r2SCAN-D4//ωB97X-D3(BJ) predicts that dissociative ionization of gaseous Mo(PF3)2 by electron impact to give Mo(PF3) + PF3⁺ + 2 e⁻ (remark: not checked against measurements; a ground state's spin is unsure) has a 0 K thermochemical threshold energy of 12.66 eV.
rev-vdW-DF2//r2SCAN+rVV10 predicts that the reaction RuO4 → RuO4* (between the inhibitors) at a full inhibitor layer of trichloro(propyl)silane (bound by Si(nPr)Cl3 → SiC3H7Cl2* + Cl*; 2.0 per nm²) on pristine Cu(111) (cell footprint 1.48 nm²) (remark: not checked against measurements; the inhibitors move aside, over an unknown barrier; the top may be a constrained point on the way into the layer) has an E_TS relative to the separated reactants of -0.22 eV and an activation barrier from the adsorbed state of 0.30 eV.
r2SCAN+rVV10 gives the reaction Si-Si + H2O → Si-OH + H-Si of one molecule with one Si-Si bond in a-Si:H with 10 at.% H (H12Si108 model) (at one representative 2.34 Å bond, attacked Si coordinated to 4 Si, leaving Si coordinated to 4 Si at 106°, 106° and 109° to that bond) (remark: a learned potential made the glass; other bonds change too; some cells of the glass have a lower form) a zero-point contribution to the energy of reaction (referenced to the isolated molecule and pristine glass) of -0.02 eV.
DFT (r2SCAN) predicts that an O atom (bonded to 1 In, 2 Ga and 1 Zn; 3.17 Å from the defect) at interstitial H (charge -1; as H on metal; nearest metals Zn at 1.7 Å, Ga at 1.8 Å, Ga at 3.0 Å, Zn at 3.3 Å and Ga at 3.3 Å) in melt-quenched amorphous InGaZnO4 (quench rate 3 K/ps) (remark: not checked against measurements; a learned potential made the glass; usually not the lowest form at this charge; includes a lasting rearrangement of the glass; without the cell's charged background, about 0.2 eV higher per unit of positive charge; with the core hole its sign may differ) has an O 1s XPS binding energy shift (initial-state approximation) referenced to the mean of all O sites in the defect-free film of -0.02 eV and an O 1s binding energy shift without final-state effects, relative to the same atom in the absence of the defect of -0.13 eV.
harmonic transition-state theory on rev-vdW-DF2 gives the reaction Ni(EtCp)2* → Ni(EtCp)* + (EtCp)* on Al/Ni-terminated NiAl(110) (remark: this method missed its lab check on barriers; the saddle is mainly another motion than the bond's breaking) a log10 k_fwd (s⁻¹) at 200 °C of 5.7, a log10 k_fwd (s⁻¹) at 300 °C of 6.9, a log10 k_fwd (s⁻¹) at 400 °C of 7.8, a log10(k_rev/s⁻¹) at 300 °C, per site at unit coverages of -7.5 and a log10 of the reactive sticking probability at 300 °C of -3.4.
r2SCAN on r2SCAN+rVV10 geometries gives a C atom (in CH3Al; bonded to 3 H and Al) of the adsorbed product of the step O-AlMe2* + H → O-AlMe* + CH4 (earlier: AlMe3 monomer binds at O-H and loses Me as CH4) on (101) face of alpha-cristobalite SiO2 carrying 4.9 hydroxyls per square nanometre as single silanols (coverage 0.61 × 10¹⁴ cm⁻²) (remark: the product may have lower forms) an atoms-in-molecules (AIM) charge on C in the ground state of -0.68 e, an atoms-in-molecules (AIM) charge on C with the core vacancy present and its charge counted of -1.35 e and an extra electrons in the adsorbate's Bader volumes with the core hole relative to the ground state (overestimate of charge transfer) of 0.13.
r2SCAN with half a core hole predicts that an O atom (of a hydroxyl; neighbours Zn at 2.06 Å (which has 4 O), Zn at 2.11 Å (4 O), In at 2.25 Å (6 O); H at 1.001 Å; 1.0 Å from the defect) at interstitial H (charge +1; as a hydroxyl; nearest metals Zn at 2.4 Å, Zn at 2.5 Å, In at 2.5 Å, Zn at 2.5 Å and Ga at 2.6 Å) in amorphous indium gallium zinc oxide with an atomic ratio of In:Ga:Zn = 5:1:6 (1 eV broadening, energies calibrated against the measured ZnO peak) (remark: such values missed their lab check; a learned potential made the glass) has a leading-edge position of the O K-edge XAS at σ_abs = 0.25 Mb of 533.47 eV, a centre of gravity of the oxygen K-edge X-ray absorption spectrum over 528–548 eV of 540.03 eV, a 1st peak energy in O K-XANES (of 2 peaks) of 535.3 eV and an O K-edge XAS peak position (peak 2 of 2) of 540.8 eV.
optB88-vdW//r2SCAN+rVV10 gives MoCl5 adsorbed on a full inhibitor layer of trichloro(propyl)silane (bound by Si(nPr)Cl3 → SiC3H7* + 3 Cl*; 1.3 per nm²), less one molecule per cell, on bare W(110) (1.48 nm² cell) (remark: not checked against measurements; the inhibitors move aside, over an unknown barrier) a molecular adsorption energy, E(surface + molecule) − E(surface) − E(molecule) of -6.07 eV.
B3LYP-D4/C-PCM predicts that the transition state in the aqueous cleavage of the Si-N bond of Si(OH)3-N(SiH3)2 (a cluster model of silicon nitride) by water (helped by F⁻) (3 further explicit waters, etchant at 1 mol/L, direct path with no adduct; at this point: Si-O forms, Si-N breaks and H transfer) has a length of the Si–N bond to the leaving group of 2.175 angstrom, a magnitude of the imaginary wavenumber of 182 cm^-1, a d(Si–O) of the forming bond of 1.831 angstrom and a ∠(incoming group···central atom–leaving group) of 172 °.
transition-state theory on rev-vdW-DF2//r2SCAN+rVV10 gives RuO4 adsorbed on a full inhibitor layer of trimethoxy(propyl)silane (bound by Si(nPr)(OMe)3 → SiC6H15O3* + ½ H2; 1.9 per nm²), less one molecule per cell, on bare Ru(0001) (1.57 nm² cell, gas at 10 Pa) (remark: not checked against measurements; its electronic state is in doubt; with estimated vibrations) a log10(equilibrium coverage) of the molecularly adsorbed species at 250 °C, as a fraction of sites and with reactions neglected of 0.0.
CCSD(T)//PBE0-D3(BJ) gives the gas-phase reaction Ga(iPr)Cl2 → GaHCl2 + propene (remark: not checked against measurements) a 298 K reaction enthalpy of 110.7 kJ/mol.
ωB97M-V/C-PCM//B3LYP-D4 predicts that Si-N bond breaking by H2O (H3PO4-assisted, aqueous, Si3N4 cluster model Si(NHSiH3)2(NH2)-NH2) (1 M etchant, 3 more waters treated explicitly, associative channel) (remark: this method missed its lab check; ωB97M-V's Si-N barriers are far below those from measured etch rates) has a Δ‡G at 25 °C (greatest increase from the reactants or any preceding local minimum, counting those off the path) of 72.4 kJ/mol and a common logarithm of the transition-state theory (TST) rate per bond per second in 1 molar etchant at 25 °C of 0.1.
rev-vdW-DF2 on r2SCAN+rVV10 geometries predicts that one He atom in amorphous Ta2O5 network (at one cell's limiting aperture, a ring window of 5 Ta and 5 O atoms, centered 1.84 Å from the closest atom of the undeformed glass, nearest contact He–O 2.37 Å) (remark: not checked against measurements; a learned potential made the glass) has an overall permeation barrier along the optimal minimum-energy path (MEP) through the glass, referenced to the isolated gas species of 0.39 eV and a diffusion barrier (highest point on the lowest-barrier path through the glass, relative to the lowest-energy site) of 0.40 eV.
DFT (r2SCAN) gives Ti at the Rh Σ11 (113) symmetric tilt GB with [1-10] tilt axis (fcc) (on a Rh site at a distance of 1.3 Å from the grain boundary plane, 1 solute atom per 0.84 nm² of boundary) (remark: this method missed its lab check) a solute binding energy relative to a substitutional site in bulk Rh, negative if bound of -0.05 eV.
PBE0-D3(BJ)//ωB97X-D3(BJ) predicts that the gas-phase dissociation TeH(NHMe) → TeH + NHMe (remark: not checked against measurements) has a bond dissociation energy at 0 K of 1.82 eV.
ωB97M-V//ωB97X-D3(BJ) predicts that the gas-phase dissociation MoO2Cl2⁺ → MoOCl2⁺ + O (remark: not checked against measurements) has a fragmentation energy at 0 K of 3.42 eV.
LAK + Boltzmann transport with a constant mean free path gives blue gold (In2Au) (geometry optimized at the r²SCAN level) (remark: not checked against measurements) a three-axis average of the transverse orbital MR at a field-mean free path product of 100 T nm of 1.2 %, a three-axis average of the transverse orbital MR at a field-mean free path product of 1000 T nm of 31 %, an orbital Δρ/ρ (B ∥ I, three-axis average, Bℓ = 100 T nm) of 0.84 % and an orbital Δρ/ρ (B ∥ I, three-axis average, Bℓ = 1000 T nm) of 19 %.
ωB97M-V//ωB97X-D3(BJ) gives the gas-phase dissociative ionization e⁻ + TaF3 → TaF2 + F⁺ + 2 e⁻ (remark: not checked against measurements; a ground state's spin is unsure) a 0 K thermochemical threshold energy of 24.13 eV.
PBEsol + Boltzmann transport predicts that ZrNiAl-type RuHfP (remark: the same calculation in r2SCAN missed its lab check; the phonons aren't converged; the lattice has imaginary phonons at 295 K in one or more functionals; the mean free path is too short for Boltzmann transport to be reliable) has a ρ_ph along the a axis at 373 K of 498 μΩ·cm, an electron-phonon resistivity at 373 K along [001] of 96.2 μΩ·cm and an orientationally averaged phonon-limited resistivity at 373 K of 208 μΩ·cm.
ωB97M-V//ωB97X-D3(BJ) predicts that the gas-phase dissociative ionization e⁻ + IrCp(CO)(NH3) → IrCp(NH3)⁺ + CO + 2 e⁻ (remark: not checked against measurements; far from the other functionals) has a 0 K thermochemical threshold energy of 8.32 eV.
rev-vdW-DF2 predicts that Ru substituting for one Si atom in the topmost atomic layer of Si-terminated C54 TiSi2(111) (axis convention a < b < c) (remark: this method missed its lab check on pure metals; the clean surface is partly reconstructed) has a substitutional formation energy E_form (Ru supplied by solid ruthenium, Si removed to solid silicon) of 1.06 eV and a segregation energy E_seg with respect to the same type of site at a depth of 4.4 Å (negative if this site is favoured) of -0.04 eV.
DD-PBE0 on HSE06 geometries predicts that the N_Al defect in wurtzite aluminum nitride (charge -1, spin 1/2, about Cs symmetry, nucleus: Al with 4 N at 1.87 to 2.06 Å, 3.12 Å from the atom with the most spin, mean of 2 alike) (remark: the isotropic part lacks core polarization) has an isotropic ²⁷Al HFCC of 27.6 MHz and a ²⁷Al anisotropic hyperfine constant b (A∥ = a + 2b) of 2.58 MHz.
DFT (LDA) predicts that wurtzite ZnO with Na on 4.17% of the cation sites and Sc on 4.17% of the cation sites (stress-free, one quasi-random Zn44Na2Sc2O48 cell) (remark: not checked against measurements) has a static relative permittivity ε_r normal to c at constant strain of 9.01 and a clamped static relative permittivity along the c axis of 10.09.
DD-PBE0 gives nitrogen incorporated in place of oxygen in an amorphous In-Zn-O network (In-to-Zn ratio of 1 to 1) (O site with bonds to Zn (1.86, 1.88 Å) and In (2.07 Å) before defect formation, ε_F at the CBM, μ = ½E(N2) and ½E(O2)) (remark: a learned potential made the glass; not checked against measurements, and a related check on crystals missed; a single hole may be bound too weakly; one site in one model) an E_form, charge state 0 of 4.33 eV.